First-principles data

AgBiO2 (#166); HSE06 with spin-orbit coupling; valence-band-edge valley splitting calculated with HSE06: 0.000 meV; proportion of Rashba-type spin texture at the CB edge calculated with HSE06: 0.00 %; Rashba contribution to the spin texture at the valence band edge (HSE06): 0.00 %
chalcopyrite-ordered GaSb0.5As0.5; r2SCAN's bands fitted to HSE06's (with spin-orbit coupling); band gap used in the calculation (HSE06 with spin-orbit coupling): 0.97 eV